Simulation summary

Formula & Space group & Case & Functional & Remark & Result \\
\hline
tetragonal Al$_4$C$_2$SeS & I$\bar{4}$ & - & DFT-r2SCAN & signs depend on the cell's orientation & Pockels tensor component r$_{63}$ 0.76 pm/V; Pockels tensor component r$_{41}$ 0.74 pm/V; Pockels tensor component r$_{13}$ 0.05 pm/V; Pockels tensor component r$_{51}$ 0.05 pm/V \\
hexagonal CsCdCl$_3$ & P6$_3$/mmc & - & r2SCAN+rVV10 & without LO-TO splitting & top zone-centre optical mode 304 cm⁻¹ \\
monoclinic RbAu(SeO$_4$)$_2$ & C2/m & conduction electrons & r2SCAN with spin–orbit coupling & - & S (300 K, doping 1e+18 cm⁻³) -718 μV K⁻¹; S (300 K, doping 1e+19 cm⁻³) -519 μV K⁻¹; S (300 K, doping 1e+20 cm⁻³) -321 μV K⁻¹; S (300 K, doping 1e+21 cm⁻³) -118 μV K⁻¹ \\
monoclinic HoP$_5$ & P2$_1$/m & conduction electrons & r2SCAN with spin–orbit coupling & The undoped crystal's own electrons and holes change the coefficient by 10 μV/K or more up to 10¹⁹ per cm³ at 600 K and up to 10¹⁹ at 900 K, and the second set's often at heavier doping and lower temperature too. Those values hang on the gap, and on giving electrons and holes the same relaxation time. r2SCAN usually makes a gap too narrow. In the DFT code and without spin-orbit coupling, HSE06 gives these bands a gap of 0.67 eV & S (300 K, doping 1e+18 cm⁻³) -434 μV K⁻¹; S (300 K, doping 1e+19 cm⁻³) -240 μV K⁻¹; S (300 K, doping 1e+20 cm⁻³) -76 μV K⁻¹ \\
monoclinic AgGaTeS & Cc & - & r2SCAN with spin–orbit coupling & The undoped crystal's own electrons and holes change the coefficient by 10 μV/K or more up to 10¹⁸ per cm³ at 900 K, and the second set's often at heavier doping and lower temperature too. Those values hang on the gap, and on giving electrons and holes the same relaxation time. r2SCAN usually makes a gap too narrow. HSE06 gives these bands a gap of 1.58 eV & intrinsic Seebeck coefficient along the direction of highest electrical conductivity at 600 K -389 μV K⁻¹; intrinsic Seebeck coefficient along the direction of highest electrical conductivity at 900 K -396 μV K⁻¹; undoped Seebeck coefficient along the second-best conducting direction at 600 K -731 μV K⁻¹; undoped Seebeck coefficient along the second-best conducting direction at 900 K -475 μV K⁻¹; undoped Seebeck coefficient along the third-best conducting direction at 600 K -653 μV K⁻¹; undoped Seebeck coefficient along the third-best conducting direction at 900 K -477 μV K⁻¹ \\
tetragonal Sc$_2$VO$_4$(AsO$_4$) & I$\bar{4}$m2 & holes in the valence band & HSE06 with spin–orbit coupling & - & maximum PF/τ at 300 K 9.7 ×10¹⁰ W/(m K² s); maximum PF/τ at 600 K 29 ×10¹⁰ W/(m K² s); maximum PF/τ at 900 K 44 ×10¹⁰ W/(m K² s) \\
hexagonal BaBr2 & P-62m & holes & r2SCAN with spin–orbit coupling & - & S (600 K, doping 1e+18 cm⁻³) 728 μV K⁻¹; S (600 K, doping 1e+19 cm⁻³) 529 μV K⁻¹; S (600 K, doping 1e+20 cm⁻³) 332 μV K⁻¹; S (600 K, doping 1e+21 cm⁻³) 142 μV K⁻¹ \\
orthorhombic BaSrY$_4$O$_8$ & Pmc2$_1$ & - & DFT-r2SCAN & signs depend on the cell's orientation & ionic contribution to the Pockels coefficient r$_{33}$ 0.63 pm/V; ionic contribution to the Pockels coefficient r$_{23}$ -0.35 pm/V; ionic contribution to the Pockels coefficient r$_{13}$ 0.11 pm/V; ionic contribution to the Pockels coefficient r$_{51}$ 0.06 pm/V; ionic contribution to the Pockels coefficient r$_{42}$ -0.03 pm/V \\
orthorhombic Zr$_2$O(AsO$_4$)$_2$ & Cmce & calculated at 600 K & DFT-r2SCAN & - & cubic force at classical thermal amplitudes (% of harmonic) 20; percent of heat-carrying phonon scattering due to four-phonon processes 37; percentage contribution of tunneling to thermal conductivity 45 \\
orthorhombic CaTiN$_2$ & Pmmn & conduction electrons & HSE06 with spin–orbit coupling & - & S (900 K, doping 1e+18 cm⁻³) -574 μV K⁻¹; S (900 K, doping 1e+19 cm⁻³) -376 μV K⁻¹; S (900 K, doping 1e+20 cm⁻³) -179 μV K⁻¹ \\
Cu3NbTe2S2 & Cmm2 & - & DFT-r2SCAN & - & vibrational free energy at 50 K 31 meV atom⁻¹; vibrational free energy at 100 K 27 meV atom⁻¹; vibrational free energy at 200 K 6 meV atom⁻¹; vibrational free energy at 298 K -25 meV atom⁻¹; vibrational free energy at 600 K -163 meV atom⁻¹; vibrational free energy at 1000 K -405 meV atom⁻¹ \\
monoclinic Sr$_2$LaCoMnO$_7$ & Cm & - & r2SCAN+U & - & average vibrational frequency of the strontium atoms 145 cm⁻¹; average vibrational frequency of the lanthanum atoms 131 cm⁻¹; average vibrational frequency of the cobalt atoms 292 cm⁻¹; average vibrational frequency of the manganese atoms 303 cm⁻¹; average vibrational frequency of the oxygen atoms 344 cm⁻¹ \\
monoclinic Li$_2$Cu$_2$TeO$_6$ & C2/m & calculated at 300 K & DFT-r2SCAN & - & lattice thermal conductivity (k$_L$) 6.5 W m-1 K-1; k$_L$ (no isotope scattering) 6.5 W m-1 K-1; κ$_{ph}$ with boundary scattering for 100 nm grains 4.4 W m-1 K-1; thermal diffusivity of the lattice 2.2 mm²/s; C$_V$/V 2.96 MJ/(m³ K); anharmonic phonon linewidth as a percentage of phonon frequency (weighted by heat capacity) 3.6 \\
orthorhombic Li$_2$CdSiO$_4$ & Pmn2$_1$ & - & DFT-r2SCAN & - & C44 29.7 GPa; C55 49.2 GPa; C66 52.1 GPa \\
orthorhombic In$_2$RhS$_4$ & Imma & calculated at 600 K & DFT-r2SCAN & metallic, and in good metals electrons carry most of the heat; the lattice part leaves out scattering by electrons, so may be too high & κ$_L$ along a in a single 100 nm grain 1.4 W m-1 K-1; single-grain lattice thermal conductivity κ$_l$ (b axis, 100 nm grain) 1.5 W m-1 K-1; lattice thermal conductivity κ$_L$ of an individual 100 nm crystallite along the c axis 1.2 W m-1 K-1 \\
orthorhombic Na$_2$HPO$_3$·5H$_2$O & Pmn2$_1$ & - & r2SCAN+rVV10 and r2SCAN & signs depend on the cell's orientation & e$_{15}$ component of the piezoelectric stress tensor -0.01 C/m²; e$_{24}$ component of the piezoelectric stress tensor 0.15 C/m²; e$_{31}$ component of the piezoelectric stress tensor 0.01 C/m²; e$_{32}$ component of the piezoelectric stress tensor 0.11 C/m²; e$_{33}$ component of the piezoelectric stress tensor 0.17 C/m² \\
Cd4Te2SeS & I-42m & - & r2SCAN with spin–orbit coupling & The undoped crystal's own electrons and holes change the coefficient by 10 μV/K or more up to 10¹⁸ per cm³ at 900 K, and the second set's often at heavier doping and lower temperature too. Those values hang on the gap, and on giving electrons and holes the same relaxation time. r2SCAN usually makes a gap too narrow. HSE06 gives these bands a gap of 1.16 eV & relaxation-time-normalized electrical conductivity of the undoped crystal at 600 K 0.0014 ×10¹⁸ per Ω m s; relaxation-time-normalized electrical conductivity of the undoped crystal at 900 K 0.035 ×10¹⁸ per Ω m s \\
CuFeV4O12 & C2 & - & r2SCAN+U and HSE06 & signs depend on the cell's orientation & e$_{14}$ component of the piezoelectric stress tensor 0.08 C/m²; e$_{16}$ component of the piezoelectric stress tensor -0.10 C/m²; e$_{21}$ component of the piezoelectric stress tensor 0.18 C/m²; e$_{22}$ component of the piezoelectric stress tensor -0.23 C/m²; e$_{23}$ component of the piezoelectric stress tensor -0.01 C/m²; e$_{25}$ component of the piezoelectric stress tensor 0.01 C/m² \\
wurtzite GaAs & P6$_3$mc & conduction electrons & r2SCAN with spin–orbit coupling & - & maximum PF/τ at 300 K 18 ×10¹⁰ W/(m K² s); maximum PF/τ at 600 K 62 ×10¹⁰ W/(m K² s); maximum PF/τ at 900 K 120 ×10¹⁰ W/(m K² s) \\
monoclinic Sr$_2$YbTaO$_6$ & P2$_1$/c & calculated at 300 K & DFT-r2SCAN & - & phonon frequency below which 50% of the heat is carried for a grain size of 100 nm 70 cm⁻¹; phonon frequency below which 90% of the heat is carried for a grain size of 100 nm 200 cm⁻¹ \\
monoclinic Ca$_2$YSbO$_6$ & Pc & - & DFT-r2SCAN & - & one-dimensional r.m.s. amplitude of vibration of calcium atoms at 298 K 0.082 angstrom; one-dimensional r.m.s. amplitude of vibration of yttrium atoms at 298 K 0.080 angstrom; one-dimensional r.m.s. amplitude of vibration of antimony atoms at 298 K 0.056 angstrom; one-dimensional r.m.s. amplitude of vibration of oxygen atoms at 298 K 0.094 angstrom \\
hexagonal BaZnSiO$_4$ & P6$_3$ & holes in the valence band & r2SCAN with spin–orbit coupling & The holes are so heavy that they may hop rather than move in bands, which the calculation assumes & S (900 K, doping 1e+18 cm⁻³) 875 μV K⁻¹; S (900 K, doping 1e+19 cm⁻³) 676 μV K⁻¹; S (900 K, doping 1e+20 cm⁻³) 478 μV K⁻¹; S (900 K, doping 1e+21 cm⁻³) 281 μV K⁻¹ \\
orthorhombic Tl$_2$BeF$_4$ & Pnma & - & DFT-r2SCAN & - & electronic part of the relative permittivity (ε$_{el}$) 3.07; phonon contribution to the static permittivity 20.5; real part of the refractive index 1.75; birefringence magnitude 0.008; below-bandgap Fresnel reflectance 0.075; electronic part of the polarisability (α$_{el}$) 11.1 Å³ per formula unit \\
monoclinic Ag$_2$In$_2$TeS$_3$ & C2 & conduction electrons & r2SCAN with spin–orbit coupling & The undoped crystal's own electrons and holes change the coefficient by 10 μV/K or more up to 10¹⁸ per cm³ at 900 K, and the second set's often at heavier doping and lower temperature too. Those values hang on the gap, and on giving electrons and holes the same relaxation time. r2SCAN usually makes a gap too narrow. HSE06 gives these bands a gap of 1.29 eV & S (300 K, doping 1e+18 cm⁻³) -227 μV K⁻¹; S (300 K, doping 1e+19 cm⁻³) -80 μV K⁻¹; S (300 K, doping 1e+20 cm⁻³) -24 μV K⁻¹ \\